* LiBiV2O7 (C2, #5): DFT-PBEsol mean atomic volume 13.7 Å³/atom